Calculated properties

Crystal, Space group, Case, Theory, Remark, Magnetic moment per atom [μB/atom], measured
orthorhombic Ni2Ir3Fe, Cmmm, fixed FeCo3Ni2 cell, r2SCAN meta-GGA, -, 0.53, -
cubic TaCo, Pm-3m, -, MS1, not the ground state, 0.92, -
tetragonal CoRuSc4, P4/mmm, (001) in-plane biaxial strain of +1%, r2SCAN meta-GGA, -, 0.17, -
tetragonal Pd6RhMn, P4/mmm, -, MS-PBEl, doubtful, 0.00, -
tetragonal Al5PdFe4, P4/mmm, -, MVS, -, 0.80, -
rhombohedral RhLa2CaO6, R-3, "-2.25% (0001) biaxial strain, out-of-plane dimension fixed", r2SCAN meta-GGA, -, 0.10, -
trigonal Ag3Pt4Rh, P3m1, -, DFT-LDA, -, 0.00, -
CoNi2Ge, P4/mmm, on the lattice of CoNi2Sn, optB88-vdW+SOC, -, 0.28, -
Zr2CrMnCo2, Cmcm, +3% biaxial strain in the (100) plane, r2SCAN meta-GGA, doubtful: it relaxed to a cell whose proportions differ from the given one's by over 8%, 1.16, -
monoclinic Al4Co6Rh3Ag3, Cm, -, r2SCAN meta-GGA, -, 0.69, -
Y2FeO4, I4/mmm, -, BEEF-vdW, -, 0.38, -
cubic ReMnSr2O6, Fm-3m, under an applied pressure of 8 GPa, r2SCAN meta-GGA, doubtful, 0.14, "ReMnSr2O6 (double perovskite, P21/c) at ambient pressure: saturation moment per atom 0.28 μB (4.2 K, at 5 T)"
orthorhombic OsCl4, Cmmm, "+2% (001) biaxial strain, out-of-plane dimension fixed", BEEF-vdW, -, 0.00, -
tetragonal Ni2UGe2, I4/mmm, (100) in-plane biaxial strain of +3%, DFT (PBEsol), -, 0.00, -
BaAg2MnS4, I222, -, DFT (PBEsol), -, 0.39, -
tetragonal FeCa2O3Cl, P4/nmm, -, DFT-LDA, -, 0.62, -
monoclinic Co4IrRu, C2/m, -, AM05, -, 1.28, -
rhombohedral Bi2OsLiO6, R3, -, DFT (PBEsol), doubtful: the smearing may have much effect on the result, 0.29, -
Co2FeAl, Fm-3m, +2.4% biaxial strain in the (110) plane, TM, -, 1.25, unstrained Co2FeAl (Fm-3m): saturation moment per atom 1.24 μB (bulk)
monoclinic CrMnF5, C2/c, -, TPSS, -, 1.14, -
orthorhombic MnPbBaO4, Fmm2, fixed BaCaMnO4 cell, HLE16, -, 0.00, -
tetragonal Ni2PdTiGe2, P4mm, -, optB86b-vdW, -, 0.03, -
tetragonal Co4Ti3, I4/mmm, -, LAK, doubtful, 0.70, -
B2 PuTe, -, -, mBEEF, -, 3.00, -
Co5Ni2, C2/m, -, N12, -, 1.28, -
orthorhombic VZrHf2N4, Pmmm, under an applied pressure of 9 GPa, HSE06 hybrid DFT, -, 0.25, -
UNi2Al3, P6/mmm, -, DFT-LDA, not the ground state, 0.21, -
tetragonal Bi2Eu2Yb2O, I4/mmm, (001) in-plane biaxial strain of +4.5%, r2SCAN meta-GGA, 4f moments left out, 2.00, -
LiNiO2, C2/c, -, MS-PBEl, -, 0.25, -
trigonal CoAs2O6, P-31m, -, r2SCAN meta-GGA, -, 0.33, -
Cr2CdS4 thiospinel, -, -, DFT (PBEsol), -, 0.86, "saturation moment per atom 0.793 μB (spinel, single crystal, 4.2 K, vapor transport grown)"
cubic CuCoAgW, F-43m, -, HSE06 hybrid DFT, doubtful, 0.39, -